Relaxed structures from a DFT study of interstitial O near the interface of SiO2 on Si(111)

They can include metastable forms and reference structures, such as a clean host or a free molecule. Learned potentials proposed many of the starting structures, and made any amorphous part.

A periodic cell (H12O171Si364, charge -2), relaxed in HSE06:
547
Lattice="11.5491 13.3358 0 -11.5491 13.3358 0 -0.2515 0.7446 30.4363" pbc="T T T"
Si -2.006 3.597 0.541
Si -3.975 13.547 0.64
Si 7.602 13.53 0.637
Si -1.99 16.975 0.631
Si -0.117 0.277 0.71
Si 1.983 3.436 0.708
Si 0.041 6.879 0.738
Si 3.772 6.905 0.664
Si -5.946 10.33 0.714
Si -1.954 10.26 0.711
Si 1.865 10.271 0.741
Si 5.625 10.314 0.688
Si -0.082 13.601 0.735
Si 0.001 20.219 0.724
Si 3.759 20.269 0.744
Si -1.926 23.624 0.651
Si 1.853 23.603 0.742
Si -7.763 13.718 0.784
Si 3.788 13.725 0.817
Si 1.958 16.792 0.783
Si -5.849 16.934 0.793
Si -3.792 20.22 0.767
Si -3.942 6.844 0.856
Si 5.678 16.932 0.855
Si 7.63 9.179 1.322
Si -0.069 2.507 1.422
Si -3.956 9.162 1.361
Si -9.696 12.518 1.437
Si -3.892 15.797 1.411
Si 7.652 15.786 1.401
Si -5.811 19.186 1.444
Si 1.924 5.704 1.462
Si -1.938 5.789 1.461
Si -7.794 9.149 1.542
Si -0.043 9.124 1.497
Si 3.77 9.123 1.494
Si -5.878 12.517 1.531
Si -2.02 12.485 1.465
Si 1.868 12.508 1.479
Si 5.679 12.506 1.508
Si 9.539 12.479 1.488
Si -0.08 15.832 1.479
Si 1.891 19.068 1.483
Si -0.056 22.46 1.492
Si -1.917 19.135 1.587
Si 5.659 19.151 1.604
Si -7.702 15.838 1.734
Si 3.825 15.836 1.785
Si 7.637 9.164 3.726
Si -0.068 2.495 3.803
Si -1.959 5.794 3.822
Si 1.891 5.766 3.826
Si -0.064 9.133 3.843
Si 3.787 9.133 3.842
Si -3.932 9.155 3.761
Si -9.699 12.499 3.81
Si -2.008 12.487 3.824
Si 1.861 12.488 3.84
Si 9.546 12.483 3.837
Si -3.901 15.805 3.793
Si -0.066 15.82 3.848
Si 7.652 15.8 3.789
Si -5.83 19.167 3.807
Si -0.068 22.471 3.841
Si -7.775 9.148 3.883
Si -5.861 12.495 3.877
Si 5.7 12.489 3.86
Si -1.929 19.123 3.91
Si 1.879 19.111 3.852
Si 5.688 19.156 3.931
Si -7.748 15.827 4.024
Si 3.798 15.821 4.069
Si -3.899 4.692 4.598
Si -0.046 4.696 4.631
Si -2.009 8.034 4.588
Si 1.864 8.005 4.6
Si 5.736 8.05 4.597
Si -5.833 8.059 4.646
Si -7.79 11.382 4.643
Si -3.926 11.363 4.607
Si -0.076 11.371 4.602
Si 3.776 11.363 4.63
Si 7.63 11.355 4.607
Si -9.713 14.704 4.649
Si -1.992 14.705 4.622
Si 9.568 14.707 4.609
Si -3.905 18.036 4.591
Si 1.851 21.348 4.625
Si -2.007 21.378 4.607
Si -0.068 24.707 4.603
Si 3.819 4.732 4.681
Si -5.803 14.704 4.677
Si 1.835 14.691 4.683
Si 5.753 14.693 4.678
Si -0.029 18.019 4.69
Si 3.781 18.057 4.74
Si -3.916 18.043 6.95
Si -3.905 4.706 6.958
Si -0.059 4.704 6.981
Si 3.795 4.719 7.016
Si -2.004 8.038 6.96
Si 1.86 8.023 6.952
Si 5.721 8.047 6.959
Si -5.837 8.056 7
Si -7.785 11.379 7.001
Si -3.922 11.364 6.969
Si -0.082 11.373 6.96
Si 3.776 11.369 6.988
Si 7.634 11.362 6.966
Si -9.713 14.7 7.006
Si -5.827 14.699 7.019
Si -2.001 14.707 6.979
Si 1.837 14.694 7.032
Si 5.733 14.695 7.019
Si 9.559 14.708 6.97
Si -0.048 18.032 7.028
Si -2.001 21.381 6.973
Si 1.853 21.362 6.977
Si -0.074 24.71 6.961
Si 3.782 18.051 7.065
Si -0.068 6.933 7.747
Si 1.838 10.248 7.734
Si -0.085 0.249 7.782
Si -1.989 3.596 7.751
Si 1.861 3.596 7.77
Si -3.92 6.927 7.771
Si 3.793 6.942 7.759
Si -5.848 10.277 7.781
Si -1.997 10.26 7.761
Si 5.71 10.264 7.763
Si -7.773 13.601 7.791
Si -3.91 13.579 7.777
Si -0.096 13.583 7.787
Si 3.786 13.593 7.785
Si 7.652 13.577 7.771
Si -5.823 16.932 7.763
Si -1.999 16.935 7.755
Si 1.861 16.919 7.818
Si 5.731 16.931 7.766
Si -3.919 20.261 7.765
Si -0.072 20.269 7.773
Si 3.783 20.281 7.79
Si -1.989 23.6 7.769
Si 1.836 23.587 7.757
Si -1.996 3.604 10.1
Si 1.853 3.598 10.12
Si -3.926 6.936 10.136
Si -0.062 6.938 10.106
Si 3.783 6.932 10.104
Si 1.825 10.246 10.087
Si -5.85 10.279 10.139
Si -2 10.271 10.125
Si 5.706 10.268 10.118
Si -3.926 13.584 10.126
Si -0.108 13.588 10.139
Si 3.778 13.601 10.147
Si 7.636 13.579 10.119
Si 11.453 13.585 10.139
Si -5.822 16.932 10.103
Si -2.005 16.943 10.105
Si 5.734 16.933 10.108
Si -3.926 20.267 10.129
Si -0.065 20.273 10.132
Si 3.778 20.272 10.133
Si -1.99 23.606 10.131
Si 1.825 23.582 10.111
Si -7.781 13.603 10.158
Si 1.857 16.928 10.158
Si -0.086 2.486 10.882
Si -1.983 5.832 10.882
Si 1.864 5.821 10.899
Si -0.092 9.146 10.931
Si -7.787 9.162 10.887
Si -3.919 9.168 10.916
Si 3.763 9.158 10.857
Si -9.718 12.46 10.898
Si -5.849 12.495 10.947
Si 1.829 12.464 10.864
Si 5.709 12.486 10.922
Si -3.908 15.806 10.894
Si -0.095 15.824 10.89
Si 3.81 15.848 10.9
Si 7.65 15.801 10.887
Si -7.75 15.854 10.89
Si -5.857 19.142 10.904
Si 5.694 19.145 10.912
Si -1.99 19.168 10.901
Si 1.86 19.156 10.928
Si -3.911 22.498 10.903
Si -2.028 12.482 10.96
Si 9.534 12.481 10.961
Si -0.088 22.481 10.958
Si -0.09 2.488 13.226
Si -1.97 5.84 13.228
Si 3.75 9.159 13.191
Si -9.739 12.444 13.246
Si 1.809 12.454 13.202
Si -3.899 15.806 13.243
Si -0.094 15.832 13.23
Si 7.658 15.797 13.234
Si -7.74 15.886 13.235
Si 3.823 15.877 13.245
Si 3.751 22.498 13.226
Si 1.87 5.823 13.259
Si -0.113 9.142 13.304
Si -3.919 9.176 13.276
Si -5.858 12.506 13.315
Si -2.06 12.498 13.333
Si 5.697 12.491 13.283
Si 9.501 12.49 13.331
Si -5.87 19.133 13.26
Si 5.684 19.137 13.269
Si -1.979 19.177 13.253
Si 1.867 19.156 13.289
Si -3.912 22.501 13.258
Si -0.107 22.474 13.335
Si -9.669 14.713 13.837
Si 1.879 14.715 13.822
Si -3.887 4.699 13.923
Si 5.688 8.05 13.911
Si -5.862 8.052 13.943
Si -0.057 4.707 14.013
Si 1.853 8.046 14.027
Si -7.793 11.368 14.034
Si 3.745 11.371 13.978
Si 5.722 14.734 14.04
Si -3.899 18.037 13.951
Si -0.066 18.044 14.042
Si -2.044 8.023 14.129
Si -0.134 11.38 14.056
Si -1.986 14.734 14.123
Si 9.566 14.723 14.123
Si -5.843 14.76 14.051
Si 1.86 21.376 14.068
Si -0.139 24.706 14.103
Si -3.972 11.366 14.183
Si 7.584 11.353 14.152
Si -7.79 18.073 14.178
Si 3.768 18.07 14.184
Si -2.043 21.363 14.151
Si -9.637 14.689 16.117
Si 1.915 14.696 16.101
Si 5.68 8.056 16.215
Si 7.685 18 16.232
Si -5.867 8.056 16.257
Si 3.696 11.364 16.309
Si -3.88 18.016 16.268
Si -0.03 4.717 16.359
Si 1.857 8.055 16.373
Si -7.834 11.359 16.379
Si -0.203 11.377 16.412
Si 5.721 14.737 16.39
Si -5.851 14.794 16.404
Si -0.039 18.055 16.394
Si 1.868 21.38 16.423
Si -2.081 7.961 16.525
Si 9.586 14.738 16.521
Si -1.959 14.767 16.517
Si -0.225 24.689 16.472
Si 7.52 11.323 16.551
Si -4.024 11.351 16.599
Si -7.801 18.097 16.62
Si 3.77 18.082 16.626
Si -2.082 21.309 16.552
Si -7.765 13.603 17.034
Si 0.058 13.638 17.046
Si 3.778 13.59 17.006
Si 1.805 3.457 17.148
Si -4.106 6.799 17.135
Si 1.738 10.291 17.073
Si -11.49 13.621 17.059
Si 1.816 16.797 17.14
Si 5.798 16.98 17.142
Si -4.11 20.162 17.142
Si 1.742 23.622 17.108
Si -1.94 3.681 17.223
Si -0.046 6.933 17.157
Si 5.513 10.184 17.189
Si 7.609 13.598 17.193
Si -3.954 13.663 17.172
Si -5.776 17.039 17.213
Si -0.053 20.271 17.189
Si 3.836 7.09 17.265
Si -6.007 10.17 17.27
Si -2.087 10.183 17.31
Si -1.962 17.038 17.269
Si 3.852 20.403 17.315
Si -2.136 23.509 17.392
H -7.843 13.639 18.513
H 3.704 13.598 18.484
O -10.987 13.79 18.625
O 0.562 13.8 18.613
O 1.519 2.993 18.723
O -4.645 6.476 18.682
O 1.601 10.332 18.697
O 1.568 16.323 18.716
O 6.154 17.217 18.743
O -4.632 19.879 18.688
O 1.646 23.651 18.738
O 4.124 7.505 18.833
O 5.151 9.939 18.769
O 7.448 13.668 18.821
O -4.126 13.87 18.796
O -5.483 17.34 18.814
O -1.818 3.919 18.857
O -6.3 9.865 18.884
O -1.885 17.276 18.905
O 4.155 20.799 18.913
O -2.056 9.984 18.957
O -2.216 23.328 19.027
Si 0.187 6.829 19.487
Si -10.367 14.969 19.544
Si 1.214 14.966 19.53
Si 0.176 20.158 19.52
Si 6.569 18.517 19.626
Si -5.028 18.647 19.693
H 1.237 5.849 19.842
Si 4.574 8.787 19.805
Si -7 8.749 19.862
H 1.239 19.188 19.87
O -1.268 6.268 20.032
O 0.609 8.295 20.074
Si 1.625 9.573 20.12
O -3.597 11.709 20.137
O -1.263 19.597 20.08
O 0.615 21.624 20.108
Si -2.018 4.828 20.194
Si -3.506 13.316 20.164
Si 1.617 22.905 20.162
Si 8.017 13.219 20.255
O -1.977 13.787 20.301
O -9.048 14.439 20.297
O 2.529 14.402 20.27
Si -2.072 18.19 20.25
O -3.609 4.935 20.432
Si -2.663 10.417 20.393
O 7.868 11.627 20.432
O 9.55 13.701 20.364
O 3.145 9.219 20.458
O -3.655 18.356 20.492
O 3.148 22.538 20.519
Si -2.757 23.625 20.549
O 5.323 18.709 20.649
O 0.084 1.896 20.685
O 0.125 15.266 20.673
O -6.228 18.917 20.731
O 5.616 8.562 20.948
O -3.565 9.28 21.094
O -6.015 8.545 21.153
O 1.117 10.638 21.211
O -3.509 22.41 21.239
O 1.132 23.983 21.241
O -1.489 10.751 21.422
O -4.278 13.907 21.412
O 7.253 14.023 21.398
Si -0.887 14.235 21.399
Si 10.64 14.197 21.438
O -1.471 24.014 21.437
O -1.44 4.15 21.515
O -6.794 14.538 21.47
O 4.748 14.557 21.56
O -1.522 17.481 21.569
Si 3.167 14.732 21.709
Si -8.361 14.757 21.715
O -0.111 12.913 21.883
Si -0.1 11.305 22.003
Si -0.12 24.605 22.035
O -0.133 26.221 21.952
Si -4.841 9.195 22.088
O 2.787 16.25 22.14
O -8.658 16.28 22.187
Si 6.806 8.661 22.3
Si 5.223 18.788 22.264
Si -6.295 19.372 22.307
Si 6.015 14.039 22.406
Si -5.481 14.316 22.367
O 1.227 6.738 22.576
O -1.5 15.087 22.631
O 1.447 20.184 22.603
O -5.089 20.372 22.555
O -4.898 6.074 22.662
O 3.816 6.681 22.741
O -5.228 10.664 22.659
O 10.056 15.111 22.651
Si -1.061 3.339 22.843
O 3.981 19.708 22.771
O 6.094 10.058 22.879
O 2.598 13.744 22.864
O -8.915 13.783 22.89
Si -1.113 16.657 22.881
H 0.426 7.071 22.977
O 5.732 12.596 22.997
O 5.22 17.341 22.983
H 0.65 20.557 22.981
O 0.504 3.457 23.101
O -5.07 15.648 23.133
O 0.458 16.787 23.098
O -6.121 18.025 23.187
O -5.754 13.128 23.405
Si 2.048 3.417 23.498
O -4.455 8.385 23.46
O 0.012 10.886 23.542
Si 1.994 16.711 23.482
Si 2.465 6.395 23.573
O 6.361 15.067 23.594
Si 2.589 19.658 23.623
O 0.038 24.177 23.567
O -3.796 21.877 23.765
Si 6.029 11.281 23.885
Si -5.443 11.648 23.925
O 2.505 4.845 24.016
Si -4.519 6.858 24.001
O -1.754 4.004 24.132
Si -5.501 16.867 24.09
O 2.454 18.12 24.054
Si 5.965 16.513 24.151
O -1.76 17.224 24.221
Si 2.209 14.04 24.415
Si -9.318 14.077 24.442
O -3.139 6.246 24.612
O 2.282 15.63 24.645
O -10.828 13.616 24.705
O 0.687 13.609 24.667
O -9.265 15.669 24.672
O 7.288 17.23 24.717
O -2.84 19.585 24.724
O -6.706 11.184 24.804
O 4.768 11.102 24.876
O 7.3 11.632 24.86
O -4.155 11.718 24.911
H 9.846 13.041 24.891
H -1.756 13.167 24.948
O -4.209 17.316 24.91
Si -2.891 4.679 25.032
O 2.215 7.175 24.973
Si 0.67 10.611 24.979
O 2.248 10.894 25.028
O 2.438 20.455 25.031
Si -3.871 20.854 24.991
Si 0.755 23.915 24.973
O 2.33 24.256 24.957
Si -2.797 18.045 25.139
O 5.818 19.905 25.057
O -6.566 16.311 25.187
O 0.467 9.057 25.309
O -5.347 20.112 25.304
O 0.666 22.349 25.282
O -8.274 13.309 25.408
O 3.243 13.275 25.381
O 4.946 16.343 25.388
Si -7.996 11.727 25.604
Si 3.502 11.695 25.638
Si -0.482 13.095 25.659
Si -0.457 26.363 25.652
O -0.061 11.573 26.048
Si 1.36 7.957 26.081
Si 1.537 21.272 26.104
O 0.039 24.867 26.061
Si 7.517 11.889 26.442
O -3.505 21.581 26.372
Si -3.97 11.984 26.497
O -2.483 4.589 26.596
O -2.403 17.887 26.698
Si 5.775 19.614 26.654
O 7.462 13.475 26.821
Si -6.509 16.577 26.785
Si -5.862 19.638 26.761
O 0.252 7.115 26.939
O 8.941 11.307 26.939
O -3.94 13.549 26.871
O -2.591 11.279 26.953
O 10.926 13.928 26.972
O -0.556 13.986 26.988
Si 5.112 16.639 26.961
O -5.908 18.042 26.983
O 0.445 20.488 26.999
O 4.184 6.824 27.075
O -4.489 7.099 27.141
O 5.888 18.063 27.081
O 2.337 8.608 27.194
O -7.764 11.471 27.189
O 3.728 11.509 27.232
O 2.556 21.955 27.166
O 6.338 11.198 27.273
O -5.167 11.307 27.312
O 4.413 20.138 27.305
O -5.604 15.457 27.513
O -7.952 16.504 27.494
O 5.932 15.457 27.67
O 3.684 16.721 27.686
O -0.62 3.117 27.801
O 8.496 15.674 27.78
O -0.89 22.723 27.83
Si -2.143 3.651 27.875
Si 3.668 8.064 27.948
O -0.924 9.356 27.856
Si 7.291 14.632 27.923
O 1.62 15.129 27.935
O -0.58 16.464 27.931
O -4.905 20.197 27.893
O -2.03 20.351 27.903
O -6.61 9.248 28.035
O 4.772 9.228 27.995
Si 4.981 10.819 28.004
Si -6.518 10.857 28.022
Si -4.261 14.705 27.955
O -10.01 15.031 27.977
O -3.042 15.727 28.006
Si -2.094 17.023 28.005
Si -3.527 21.081 28.035
Si -0.651 21.114 28.043
Si 3.811 21.437 28.031
Si -0.06 1.616 28.062
Si -0.665 7.764 28.105
Si -2.227 10.27 28.149
Si 0.026 14.983 28.096
Si -2.21 23.631 28.145
O -2.108 7.042 28.166
Si -3.595 7.644 28.333
O -3.475 9.251 28.339
O -3.437 22.681 28.537
Si -8.849 15.905 28.673
Si 2.719 15.99 28.74
O -2.351 4.372 29.319
O -4.407 14.088 29.447
O 7.282 14.067 29.439
O -2.266 17.78 29.424
O -0.51 1.07 29.511
O 0.025 7.573 29.544
O 3.347 7.624 29.467
O -2.055 11.115 29.507
O 5.066 11.32 29.53
O -0.353 14.35 29.531
O -0.046 20.913 29.54
O 3.417 21.052 29.539
O -1.931 24.545 29.472
O 2.038 3.779 29.558
O -6.494 11.348 29.55
O -8.009 14.876 29.616
O 1.994 17.145 29.632
O -4.326 7.215 29.69
H 1.606 11.003 29.686
O 3.531 14.922 29.66
H -6.248 17.61 29.75
O -3.586 20.628 29.728
H 1.635 24.303 29.689
H 5.256 17.7 29.814
